DFT (PBEsol) run on rock-salt ScS in Fm-3m, +0.75% biaxial strain in the (110) plane finished: lowest optical phonon at the zone centre (negative if imaginary) = 309.4 cm⁻¹
revTPSS run on pyrite-type cobalt ditelluride (remark: doubtful: it includes the strain energy of another functional's geometry) finished: formation energy = -0.2 eV/atom; vs experiment: CoTe2 (Pnnm): formation enthalpy -19.5 kcal/mol (measured at 603-723 K, corrected to 298 K with estimated heat capacity change, emf cell)